DD-PBE0 run on fluorine substituting for oxygen in amorphous gallium zinc oxide with Ga:Zn = 2:1 (remark: a learned potential made the glass; not checked against measurements) finished: width (standard deviation) of the distribution over sites of V_O filling energies (from half a molecule of F2, charge going from 0 to +1, EF = E_CBM) = 0.41 eV, width (standard deviation) of the distribution over sites of V_O filling energies (from half a molecule of F2, charge going from +2 to +1, EF = E_CBM) = 0.47 eV